Task: estimate the r2SCAN result for K<sub>3</sub>CdZn<sub>2</sub>F<sub>9</sub> in P-3m1.
Answer: electron effective mass for density of states calculations 0.48 m_0, electron effective density of states (Nc) at room temperature 8.2e+18 per cm³, energy separation between the two lowest conduction bands 3.02 eV, effective mass of holes 1.2 m_0, DOS effective mass m*<sub>DOS</sub> (holes) 7.9 m_0 and hole effective density of states (Nv) at room temperature 5.6e+20 per cm³

Task: estimate the r²SCAN+U+rVV10 result for KCdVBr<sub>6</sub> in C2/c.
Answer: electron effective mass for density of states calculations 10 m_0, electron effective density of states (Nc) at room temperature 7.9e+20 per cm³, energy offset of the next same-spin conduction band 0.00 eV, effective mass of holes 13 m_0, DOS effective mass m*<sub>DOS</sub> (holes) 10 m_0 and hole effective density of states (Nv) at room temperature 8.2e+20 per cm³

Task: estimate the r2SCAN result for Na2LiPdF6 in P21/c.
Answer: electron effective mass for density of states calculations 17 m_0, electron effective density of states (Nc) at room temperature 1.8e+21 per cm³, energy offset of the next same-spin conduction band 0.00 eV, separation between the spin-up and spin-down conduction band minima 0.47 eV, effective mass of holes 9.2 m_0 and DOS effective mass m*<sub>DOS</sub> (holes) 5.3 m_0

Q: What does r²SCAN+rVV10 give for Cs(O<sub>2</sub>)<sub>4</sub> in Immm?
A: The electron effective mass for density of states calculations is 6.3 m_0, the electron effective density of states (Nc) at room temperature is 4e+20 per cm³, the energy offset of the next same-spin conduction band is 0.02 eV, the effective mass of holes is 13 m_0, the DOS effective mass m*<sub>DOS</sub> (holes) is 10 m_0 and the hole effective density of states (Nv) at room temperature is 8e+20 per cm³.

Task: estimate the r²SCAN+U result for LiMgCoF<sub>6</sub> in P4<sub>2</sub>nm.
Answer: electron effective mass for density of states calculations 30 m_0, electron effective density of states (Nc) at room temperature 4.2e+21 per cm³, energy offset of the next same-spin conduction band 0.00 eV, effective mass of holes 31 m_0, DOS effective mass m*<sub>DOS</sub> (holes) 17 m_0 and hole effective density of states (Nv) at room temperature 1.8e+21 per cm³

Q: What does r2SCAN give for Ca2TmPaO6 in R3?
A: The electron effective mass for density of states calculations is 36 m_0, the electron effective density of states (Nc) at room temperature is 5.3e+21 per cm³, the energy separation between the two lowest conduction bands is 0.54 eV, the effective mass of holes is 2.1 m_0, the DOS effective mass m*<sub>DOS</sub> (holes) is 4.9 m_0 and the hole effective density of states (Nv) at room temperature is 2.8e+20 per cm³.

Task: estimate the r²SCAN+U+rVV10 result for RbMnVCl<sub>6</sub> in C2.
Answer: electron effective mass for density of states calculations 5.5 m_0, electron effective density of states (Nc) at room temperature 3.2e+20 per cm³, energy offset of the next same-spin conduction band 1.48 eV, separation between the spin-up and spin-down conduction band minima 1.24 eV, effective mass of holes 11 m_0 and DOS effective mass m*<sub>DOS</sub> (holes) 9.8 m_0

Q: What does r2SCAN give for Cu2HfTeSeS in C2/m?
A: The electron effective mass for density of states calculations is 0.82 m_0, the electron effective density of states (Nc) at room temperature is 1.8e+19 per cm³, the energy separation between the two lowest conduction bands is 0.38 eV, the effective mass of holes is 0.27 m_0, the DOS effective mass m*<sub>DOS</sub> (holes) is 0.58 m_0 and the hole effective density of states (Nv) at room temperature is 1.1e+19 per cm³.

Q: What does r2SCAN give for Ba<sub>2</sub>Sn in Pnma?
A: The electron effective mass for density of states calculations is 0.33 m_0, the electron effective density of states (Nc) at room temperature is 4.7e+18 per cm³, the energy separation between the two lowest conduction bands is 0.53 eV, the effective mass of holes is 0.36 m_0, the DOS effective mass m*<sub>DOS</sub> (holes) is 0.54 m_0 and the hole effective density of states (Nv) at room temperature is 1e+19 per cm³.

Q: What does r²SCAN+rVV10 give for Hg<sub>2</sub>ReO<sub>5</sub>(OH) in Cm?
A: The electron effective mass for density of states calculations is 0.67 m_0, the electron effective density of states (Nc) at room temperature is 1.4e+19 per cm³, the energy separation between the two lowest conduction bands is 1.21 eV, the effective mass of holes is 3.3 m_0, the DOS effective mass m*<sub>DOS</sub> (holes) is 10 m_0 and the hole effective density of states (Nv) at room temperature is 8.1e+20 per cm³.

Q: What does r²SCAN+rVV10 give for Tl<sub>4</sub>CeTe<sub>4</sub> in C2/m?
A: The electron effective mass for density of states calculations is 31 m_0, the electron effective density of states (Nc) at room temperature is 4.4e+21 per cm³, the energy separation between the two lowest conduction bands is 0.00 eV, the effective mass of holes is 0.84 m_0, the DOS effective mass m*<sub>DOS</sub> (holes) is 1.8 m_0 and the hole effective density of states (Nv) at room temperature is 6.3e+19 per cm³.

Q: What does r²SCAN+U+rVV10 give for KTl<sub>3</sub>V<sub>2</sub>Cl<sub>9</sub> in C2/m?
A: The electron effective mass for density of states calculations is 8.8 m_0, the electron effective density of states (Nc) at room temperature is 6.5e+20 per cm³, the energy offset of the next same-spin conduction band is 2.04 eV, the effective mass of holes is 12 m_0, the DOS effective mass m*<sub>DOS</sub> (holes) is 8.0 m_0 and the hole effective density of states (Nv) at room temperature is 5.7e+20 per cm³.

Q: What does r2SCAN give for BaCa2MgSi2O8 in P-3m1?
A: The electron effective mass for density of states calculations is 0.45 m_0, the electron effective density of states (Nc) at room temperature is 7.7e+18 per cm³, the energy separation between the two lowest conduction bands is 0.39 eV, the effective mass of holes is 2.3 m_0, the DOS effective mass m*<sub>DOS</sub> (holes) is 4.1 m_0 and the hole effective density of states (Nv) at room temperature is 2e+20 per cm³.

Task: estimate the r2SCAN result for K4Pb3O8 in R-3m.
Answer: electron effective mass for density of states calculations 0.41 m_0, electron effective density of states (Nc) at room temperature 6.6e+18 per cm³, energy separation between the two lowest conduction bands 2.18 eV, effective mass of holes 5.4 m_0, DOS effective mass m*<sub>DOS</sub> (holes) 13 m_0 and hole effective density of states (Nv) at room temperature 1.2e+21 per cm³

Q: What does r²SCAN+rVV10 give for Sr<sub>2</sub>CaAsN in Imma?
A: The electron effective mass for density of states calculations is 0.27 m_0, the electron effective density of states (Nc) at room temperature is 3.4e+18 per cm³, the energy separation between the two lowest conduction bands is 0.32 eV, the effective mass of holes is 0.44 m_0, the DOS effective mass m*<sub>DOS</sub> (holes) is 0.48 m_0 and the hole effective density of states (Nv) at room temperature is 8.4e+18 per cm³.

Task: estimate the r²SCAN+rVV10 result for C<sub>20</sub>H<sub>28</sub>Br<sub>2</sub>N<sub>8</sub> in P-1.
Answer: electron effective mass for density of states calculations 2.7 m_0, electron effective density of states (Nc) at room temperature 1.1e+20 per cm³, energy separation between the two lowest conduction bands 0.75 eV, effective mass of holes 3.8 m_0, DOS effective mass m*<sub>DOS</sub> (holes) 4.9 m_0 and hole effective density of states (Nv) at room temperature 2.7e+20 per cm³

Q: What does r2SCAN give for PbPt(PO<sub>4</sub>)<sub>2</sub> in C2/m?
A: The electron effective mass for density of states calculations is 2.5 m_0, the electron effective density of states (Nc) at room temperature is 9.8e+19 per cm³, the energy separation between the two lowest conduction bands is 0.76 eV, the effective mass of holes is 3.6 m_0, the DOS effective mass m*<sub>DOS</sub> (holes) is 5.2 m_0 and the hole effective density of states (Nv) at room temperature is 2.9e+20 per cm³.

Q: What does r²SCAN+rVV10 give for AuInTe<sub>2</sub> in I-42m?
A: The electron effective mass for density of states calculations is 0.28 m_0, the electron effective density of states (Nc) at room temperature is 3.7e+18 per cm³, the energy separation between the two lowest conduction bands is 1.13 eV, the effective mass of holes is 0.46 m_0, the DOS effective mass m*<sub>DOS</sub> (holes) is 1.8 m_0 and the hole effective density of states (Nv) at room temperature is 6e+19 per cm³.

Q: What does r2SCAN give for RbV<sub>2</sub>SbO<sub>8</sub> in C2/m?
A: The electron effective mass for density of states calculations is 8.8 m_0, the electron effective density of states (Nc) at room temperature is 6.6e+20 per cm³, the energy separation between the two lowest conduction bands is 0.61 eV, the effective mass of holes is 3.8 m_0, the DOS effective mass m*<sub>DOS</sub> (holes) is 6.4 m_0 and the hole effective density of states (Nv) at room temperature is 4.1e+20 per cm³.

Q: What does r²SCAN+rVV10 give for ordered Ba<sub>0.5</sub>Ca<sub>0.5</sub>Te in C2/m?
A: The electron effective mass for density of states calculations is 0.71 m_0, the electron effective density of states (Nc) at room temperature is 1.5e+19 per cm³, the energy separation between the two lowest conduction bands is 0.69 eV, the effective mass of holes is 0.63 m_0, the DOS effective mass m*<sub>DOS</sub> (holes) is 0.71 m_0 and the hole effective density of states (Nv) at room temperature is 1.5e+19 per cm³.

Task: estimate the r²SCAN+rVV10 result for C<sub>12</sub>H<sub>11</sub>N<sub>3</sub>O<sub>2</sub> in P-1.
Answer: electron effective mass for density of states calculations 6.6 m_0, electron effective density of states (Nc) at room temperature 4.2e+20 per cm³, energy separation between the two lowest conduction bands 0.08 eV, effective mass of holes 18 m_0, DOS effective mass m*<sub>DOS</sub> (holes) 12 m_0 and hole effective density of states (Nv) at room temperature 1.1e+21 per cm³

Task: estimate the r²SCAN+rVV10 result for the sodium niobium telluride NaNbTe2 in P63/mmc.
Answer: electron effective mass for density of states calculations 1.9 m_0, electron effective density of states (Nc) at room temperature 6.4e+19 per cm³, energy separation between the two lowest conduction bands 0.45 eV, effective mass of holes 0.82 m_0, DOS effective mass m*<sub>DOS</sub> (holes) 1.0 m_0 and hole effective density of states (Nv) at room temperature 2.5e+19 per cm³

Task: estimate the r2SCAN result for the strontium gold nitride Sr2AuN in R3m.
Answer: electron effective mass for density of states calculations 0.72 m_0, electron effective density of states (Nc) at room temperature 1.5e+19 per cm³, energy separation between the two lowest conduction bands 1.87 eV, effective mass of holes 8.4 m_0, DOS effective mass m*<sub>DOS</sub> (holes) 19 m_0 and hole effective density of states (Nv) at room temperature 2e+21 per cm³

Task: estimate the r2SCAN result for Ra<sub>2</sub>PuO<sub>2</sub>(PO<sub>4</sub>)<sub>2</sub> in C2/m.
Answer: electron effective mass for density of states calculations 9.9 m_0, electron effective density of states (Nc) at room temperature 7.8e+20 per cm³, energy offset of the next same-spin conduction band 0.09 eV, separation between the spin-up and spin-down conduction band minima 0.33 eV, effective mass of holes 11 m_0 and DOS effective mass m*<sub>DOS</sub> (holes) 7.6 m_0

Q: What does r²SCAN+rVV10 give for RbAgCu<sub>2</sub>Cl<sub>4</sub> in I222?
A: The electron effective mass for density of states calculations is 0.57 m_0, the electron effective density of states (Nc) at room temperature is 1.1e+19 per cm³, the energy separation between the two lowest conduction bands is 1.31 eV, the effective mass of holes is 1.5 m_0, the DOS effective mass m*<sub>DOS</sub> (holes) is 1.5 m_0 and the hole effective density of states (Nv) at room temperature is 4.7e+19 per cm³.

Task: estimate the r2SCAN result for SrWN<sub>3</sub> in P1.
Answer: electron effective mass for density of states calculations 4.5 m_0, electron effective density of states (Nc) at room temperature 2.4e+20 per cm³, energy separation between the two lowest conduction bands 1.27 eV, effective mass of holes 1.8 m_0, DOS effective mass m*<sub>DOS</sub> (holes) 5.1 m_0 and hole effective density of states (Nv) at room temperature 2.9e+20 per cm³

Task: estimate the r²SCAN+U+rVV10 result for Ni(NO<sub>3</sub>)<sub>2</sub>·4H<sub>2</sub>O in P-1.
Answer: electron effective mass for density of states calculations 6.9 m_0, electron effective density of states (Nc) at room temperature 4.5e+20 per cm³, energy offset of the next same-spin conduction band 0.06 eV, separation between the spin-up and spin-down conduction band minima 0.00 eV, effective mass of holes 4.6 m_0 and DOS effective mass m*<sub>DOS</sub> (holes) 3.9 m_0

Task: estimate the r²SCAN+rVV10 result for NaLiHg2Cl6 in R-3.
Answer: electron effective mass for density of states calculations 0.56 m_0, electron effective density of states (Nc) at room temperature 1.1e+19 per cm³, energy separation between the two lowest conduction bands 0.68 eV, effective mass of holes 2.2 m_0, DOS effective mass m*<sub>DOS</sub> (holes) 8.0 m_0 and hole effective density of states (Nv) at room temperature 5.7e+20 per cm³

Task: estimate the r2SCAN result for Cs<sub>3</sub>Ca<sub>2</sub>HgF<sub>9</sub> in P-3m1.
Answer: electron effective mass for density of states calculations 1.3 m_0, electron effective density of states (Nc) at room temperature 3.6e+19 per cm³, energy separation between the two lowest conduction bands 3.52 eV, effective mass of holes 15 m_0, DOS effective mass m*<sub>DOS</sub> (holes) 24 m_0 and hole effective density of states (Nv) at room temperature 3e+21 per cm³

Task: estimate the r2SCAN result for Ag(OH)F in P2<sub>1</sub>2<sub>1</sub>2<sub>1</sub>.
Answer: electron effective mass for density of states calculations 1.3 m_0, electron effective density of states (Nc) at room temperature 3.6e+19 per cm³, energy offset of the next same-spin conduction band 0.44 eV, effective mass of holes 1.8 m_0, DOS effective mass m*<sub>DOS</sub> (holes) 3.4 m_0 and hole effective density of states (Nv) at room temperature 1.6e+20 per cm³

Q: What does r²SCAN+U give for LaYCr<sub>2</sub>O<sub>8</sub> in I-4m2?
A: The electron effective mass for density of states calculations is 5.3 m_0, the electron effective density of states (Nc) at room temperature is 3.1e+20 per cm³, the energy offset of the next same-spin conduction band is 0.03 eV, the separation between the spin-up and spin-down conduction band minima is 0.74 eV, the effective mass of holes is 5.9 m_0 and the DOS effective mass m*<sub>DOS</sub> (holes) is 11 m_0.

Q: What does r²SCAN+rVV10 give for C<sub>16</sub>H<sub>14</sub>Br<sub>2</sub>S<sub>2</sub> in P1?
A: The electron effective mass for density of states calculations is 3.6 m_0, the electron effective density of states (Nc) at room temperature is 1.7e+20 per cm³, the energy separation between the two lowest conduction bands is 0.03 eV, the effective mass of holes is 3.7 m_0, the DOS effective mass m*<sub>DOS</sub> (holes) is 5.8 m_0 and the hole effective density of states (Nv) at room temperature is 3.5e+20 per cm³.